Calculations on Ti_{i} in hafnium oxide (Pca2_1, No. 29) (in the lowest form on its migration path) with DFT (PBEsol) (remark: depends on the cell's size; not checked against measurements) yield a relaxation volume at charge +2, Fermi level at the top of the valence band of 15.8 Å^3 and a relaxation volume for q = +2, E_F at the CBM of 19.4 Å^3.
Calculations on an isolated pair of neutral Sr and Ta atoms (lowest electronic state found, relative to the separate atoms) with scalar-relativistic LDA (remark: not checked against measurements) yield a pair potential V(r) at r = 0.35 Å of 9375.7 eV, a pair potential V(r) at r = 0.4 Å of 6422.5 eV, a pair potential V(r) at r = 0.45 Å of 4527.2 eV, a pair potential V(r) at r = 0.5 Å of 3225.0 eV, a pair potential V(r) at r = 0.6 Å of 1684.6 eV and a pair potential V(r) at r = 0.7 Å of 951.7 eV.
Calculations on a free-standing 1.81 nm thick (111) film of RuAl (Pm-3m) (21 atomic layers, both faces Al-terminated) with RPBE on rescaled r2SCAN geometries yield a DOS at E_F of 0.865 states/(eV atom).
Calculations on an In atom (bonded to 5 O at 2.10 to 2.15 Å) in reduced-density amorphous InGaZnO4 (ρ = 4.75 g cm⁻³) (defect-free, quenched sample 7) with r2SCAN with semicore states (remark: such values missed their lab check, which had only other elements; a learned potential made the glass) yield a nuclear quadrupole interaction constant C_Q(¹¹⁵In) of 308 MHz.
With scalar-relativistic PBE0, we obtain for a two-atom system of uncharged Al and Br in free space (lowest electronic state found, relative to the separate atoms) (remark: not checked against measurements) a pair potential V(r) at r = 1.1 Å of 56.80 eV, a pair potential V(r) at r = 1.2 Å of 37.91 eV, a pair potential V(r) at r = 1.3 Å of 24.37 eV, a pair potential V(r) at r = 1.4 Å of 14.74 eV, a pair potential V(r) at r = 1.5 Å of 8.021 eV and a pair potential V(r) at r = 1.6 Å of 3.424 eV.
Calculations on an F atom (bonded to Ti of the surface; one of 2 alike) of reacted F2 (split into 2 × F (on Ti)) on (111) surface of TiN with a full oxygen overlayer where the next nitrogen layer would lie and hydrogen on every third oxygen atom (coverage 1.08 per nm²) with r2SCAN+rVV10 (remark: an idealized termination; other products may be lower) yield an adsorbate–substrate bond distance d(F–Ti) of 1.80 angstrom and a vertical position with respect to the top non-H surface atom prior to adsorption of 2.4 angstrom.
With PBE0-D3(BJ)//ωB97X-D3(BJ), we obtain for the gas-phase dissociative ionization e⁻ + Ta(NtBu)Cl3 → TaCl3 + NtBu⁺ (rearranged) + 2 e⁻ (remark: not checked against measurements; a ground state's spin is unsure) a 0 K thermochemical threshold energy of 12.10 eV.
Calculations on the Al(N(CH3)2)2Cl adsorbate on the (110) face of NiAl terminated by aluminum and nickel with rev-vdW-DF2 (remark: this method missed its lab check on binding energies) yield a harmonic free energy of adsorption at 10 Pa and 200 °C of -1.08 eV, a harmonic free energy of adsorption at 10 Pa and 300 °C of -0.77 eV and a harmonic free energy of adsorption at 10 Pa and 400 °C of -0.45 eV.
Calculations on TiO2:Al (rutile, 2 Al_Ti + 1 V_O in 16 f.u.) (lowest arrangement found, (100) film at +2% biaxial strain, space group P1, the ideal rutile cell's axes) with PBEsol on r2SCAN+rVV10 geometries (remark: this method missed its lab check; the rutile cell can't hold a distortion that may lower it) yield an electronic contribution to the permittivity along a of 6.10, an ε_∞ along b of 6.36 and a high-frequency dielectric constant along c of 7.47.
Calculations on polar orthorhombic (Pca21) Hf0.75Zr0.25O2 (stress-free, one quasi-random Hf24Zr8O64 cell, uniform polarization reversal with the polar and spacer layers swapping roles) with r2SCAN meta-GGA (remark: the same calculation in r2SCAN+rVV10 missed its lab check; another path to the same state is lower; real films switch at far lower fields) yield an intrinsic E_c from the steepest slope of the path (forward) of 15.0 MV/cm and an intrinsic switching field from the maximum slope of the energy path, backward of 15.1 MV/cm.
Calculations on the reaction C4H11O3Si* + H* → Si(nBu)(OH)3 at a full inhibitor layer of butyltrihydroxysilane (bound by Si(nBu)(OH)3 + H* → SiC4H11O2* + H2O; 2.8 per nm²) on amorphous SiO2 with 4.1 OH/nm² (1.45 nm² cell) with transition-state theory on HSE06-D3(BJ)//r2SCAN+rVV10 (remark: r2SCAN+rVV10 missed its lab check on layers' densities and losses; a higher saddle may lie on the way; one patch of a glass that a learned potential made; the saddle covers only part of the step; the slab has a lower form) yield an Arrhenius activation energy of the forward reaction at 250 °C of 1.88 eV, a log10 of the forward reaction rate constant in s⁻¹, T = 250 °C of -4.2 and a log10(k_rev/s⁻¹) at 250 °C of 10.4.
Calculations on the gas-phase ion-pair formation e⁻ + MoO(OMe) → Mo(OMe)⁺ + O⁻ + e⁻ with ωB97M-V//ωB97X-D3(BJ) (remark: not checked against measurements; unsure, as CCSD(T) disagrees) yield a 0 K thermochemical threshold energy of 12.24 eV.
With ωB97X-D3(BJ), we obtain for gaseous SiOFBr⁺ (doublet, cation of: bromofluorooxosilicon) a Hirshfeld ρ_s(F) of 0.01 and a Hirshfeld ρ_s(Br) of 0.04.
With r2SCAN+rVV10, we obtain for the reaction SiHCl3(g) → SiHCl2* + Cl* (dissociative adsorption; SiHCl2 goes to the Ge atom and Cl to the Si atom) at two neighbouring rebonded atoms at a step's foot (bare Si and bare Ge) on Si(001)-(2×1):H surface with SB steps of the rebonded type, bare only at the reaction site (4.73 nm² cell) (remark: not checked against measurements) an E_ads of the unreacted molecule (negative = bound) of -0.39 eV and an E_rxn (product vs. separated reactants) of -2.29 eV.
With optB88-vdW//rev-vdW-DF2, we obtain for SiH2OC(CH3)(CHC(CH3)(O))* → SiHOC(CH3)(CHC(CH3)(O))* + H* on Si-terminated NiSi2(111) (remark: not checked against measurements) a reaction energy relative to isolated adsorbed species, without coadsorbate interactions of -0.09 eV.
Calculations on the gas-phase dissociation GaMe(NHtBu)⁺ → Ga(NHtBu) + CH3⁺ with ωB97M-V//ωB97X-D3(BJ) (remark: not checked against measurements) yield a dissociation energy D_0 of 5.00 eV.
With HISS, we obtain for an O vacancy holding one H in amorphous Ga-Zn oxide (Ga:Zn = 2:1) (Fermi level at the conduction band minimum, against ½O2 and ½H2) (remark: a learned potential made the glass; not checked against measurements; some of its traps are shallow in r2SCAN, and may ionise in a larger cell) a root-mean-square deviation of the formation energy from its site average, charge -1 of 0.52 eV.
Calculations on the gas-phase dissociative ionization e⁻ + Ru(allyl)(CO)2 → Ru(CO)2⁺ + allyl + 2 e⁻ with r2SCAN-D4//ωB97X-D3(BJ) (remark: not checked against measurements) yield a 0 K thermochemical threshold energy of 10.63 eV.
Calculations on the dipolar dissociation (DD) channel e⁻ + CH2FCN → H⁻ + [CHFCN]⁺ + e⁻ (gas phase) (parent molecule: fluoroacetonitrile) with CCSD(T)//ωB97X-D3(BJ) (remark: not checked against measurements) yield a 0 K thermochemical threshold energy of 13.05 eV.
With rev-vdW-DF2, we obtain for the solid phase of Cr(C6H6)(CO)3 (molecular crystal, space group P21/m, 2 formula units per primitive cell) (remark: this method missed its lab check on differences between like compounds; this functional's sublimation energies depend on the pseudopotentials) a static sublimation energy without vibrational contributions of 101.2 kJ/mol, a solid-to-gas enthalpy change at 298 K of 94.9 kJ/mol, a cohesive energy of the crystal relative to unrelaxed molecules of 104.7 kJ/mol and a ΔE_relax (isolated molecule, crystal geometry → optimized geometry) of -3.5 kJ/mol.
Calculations on the reaction Si-N + CH3OH → Si-OCH3 + H-N of one molecule with one Si-N bond in hydrogenated amorphous silicon carbonitride (SiCN:H) with 39% H (modelled as Si36N22C28H54) (at one 1.79 Å bond picked for a low product, with the attacked Si bonded to 4 N, and the leaving N to 3 Si at angles of 112° and 127° to the bond) with rev-vdW-DF2 on r2SCAN+rVV10 geometries (remark: the same calculation in r2SCAN+rVV10 missed its lab check on reaction energies; the glass is a bond-switching model) yield a product-state energy with the free molecule plus empty glass as the zero of energy (negative = more stable) of -1.60 eV.
With binary-encounter-Bethe (BEB) theory on Hartree-Fock orbitals with an ωB97M-V threshold, we obtain for gaseous BiF3 (name: bismuth trifluoride) (remark: not checked against measurements) a Maxwell-averaged electron ionisation rate coefficient ⟨σv⟩ at T_e = 2 eV of 2.3e-17 m³/s, a Maxwell-averaged electron ionisation rate coefficient ⟨σv⟩ at T_e = 3 eV of 3.3e-16 m³/s, a Maxwell-averaged electron ionisation rate coefficient ⟨σv⟩ at T_e = 5 eV of 3.5e-15 m³/s and a Maxwell-averaged electron ionisation rate coefficient ⟨σv⟩ at T_e = 10 eV of 2.7e-14 m³/s.
Calculations on an In atom (bonded to 5 O; to 6 O without the defect; 2.30 Å from the defect) at an O vacancy (charge 0; the missing O was bonded to 1 In and 2 Ga; nearest metals Ga at 1.4 Å, Ga at 1.7 Å, In at 2.3 Å, Ga at 3.5 Å and Zn at 3.6 Å) in amorphous In-Ga-Zn oxide (In:Ga:Zn = 2:3:1) with LAK on r2SCAN geometries (remark: such values missed their lab check, which had only other elements; a learned potential made the glass) yield a nuclear quadrupole interaction constant C_Q(¹¹⁵In) of -201 MHz.
With r2SCAN+rVV10, we obtain for a hexagonal wurtzite GaN(0001) slab between the Ti-terminated (111) surfaces of two TiN electrodes shorted together (8 cation planes thick, rock-salt TiN strained to fit the film, abrupt single-domain model) (remark: not checked against measurements; the electrode is strained by up to 6.6%; carriers spilled into the film in r2SCAN+rVV10, so barriers and fields reflect a pinned band edge, not the interface) a P_⊥(mid-film)/P_⊥(bulk) of 101 %.
Calculations on the gas-phase dissociation SiHF2Cl⁻ → SiHF2 + Cl⁻ with ωB97M-V//ωB97X-D3(BJ) (remark: not checked against measurements; the ion is at best metastable) yield a dissociation energy D_0 of 1.29 eV.
With rev-vdW-DF2//r2SCAN+rVV10, we obtain for the reaction Sn (second layer) + Si (top layer) → Sn (top layer) + Si (second layer) (direct exchange between the top two layers; the two bonded atoms swap places directly, with no adatom or vacancy to help) on H-terminated Si(001)-(2×1) (2.36 nm² cell) (remark: not checked against measurements) a reaction energy ΔE of 0.02 eV.
Calculations on gaseous ScCl3(OH2) (name: aquatrichloroscandium) with ωB97M-V without VV10//ωB97X-D3(BJ) yield a molecular dipole moment of 5.22 D.
Calculations on Mg in the fcc-Cu Σ9(111)/(-1-15)[1-10] asymmetric tilt GB (one solute atom per 1.00 nm²) with r2SCAN meta-GGA (remark: only its sign was checked against measurements) yield a Rice-Wang change in work of separation per solute atom, solute at its most stable site on either fracture surface (negative if embrittling) of -0.35 eV and a change in work of separation per unit area (solute at its most stable site on either fracture surface) of -0.06 J m-2.
Calculations on a C dangling bond (backed by three Si) near the interface of SiO2 on the polar faces of 4H-SiC (1.0 Å into the 4H-SiC from interface 2, the C face, (000-1), of 4H-SiC against SiO2) with HSE06 hybrid DFT (remark: one site in one model; one charge is only metastable; this method failed its lab check) yield a Fermi level above the 4H-SiC VBM at which charge states +1 and 0 have equal formation energy of -0.19 eV.
Calculations on hydrogen transfer from adsorbed BH2N(C(CH3)(NCH3))(CH3) to the Co(0001) surface leaving adsorbed BHN(C(CH3)(NCH3))(CH3) with harmonic transition-state theory on r2SCAN+rVV10//rev-vdW-DF2 (remark: the same calculation in rev-vdW-DF2 missed its lab check on barriers) yield a log10 of the rate constant of the forward reaction in s⁻¹ at 200 °C of 8.9, a log10 of the rate constant of the forward reaction in s⁻¹ at 300 °C of 9.7, a log10 of the rate constant of the forward reaction in s⁻¹ at 400 °C of 10.2, a base-10 logarithm of the per-site reverse rate constant in s⁻¹ at 300 °C and unit coverages of 12.6 and a log10 of the fraction of gas-phase collisions with the surface that lead to reaction at 300 °C of 0.0.
Calculations on SnRhLa (P-62m, No. 189) (r2SCAN structure) with r2SCAN + spin-orbit coupling yield a ⟨v_F⟩ of 3.06 ×10⁵ m/s.
Calculations on an O atom (bonded to 2 Ga and 1 Zn; 3.17 Å from the defect) at an O vacancy holding two H (charge +2; as one H on metal and a hydroxyl; the missing O was bonded to 2 Ga and 2 Zn; nearest metals Ga at 1.8 Å, Zn at 2.2 Å, Ga at 2.3 Å, Zn at 2.5 Å and Ga at 3.2 Å) in amorphous Ga-Zn oxide (Ga:Zn = 5:1) with HSE06 on r2SCAN geometries (remark: such values missed their lab check; a learned potential made the glass) yield a ¹⁷O quadrupolar coupling constant C_Q of 6.03 MHz.